First-principles data

When Sn2Pb2SSe3 in P3m1, trigonal (at 1.5 GPa) is calculated with GW (G0W0 from HSE06), the calculated lowest direct band-gap energy E_dir is 1.157 eV.

We ran HSE06 on KLi2LaCl6 in R3 and found that its calculated lowest direct band-gap energy E_dir is 6.715 eV.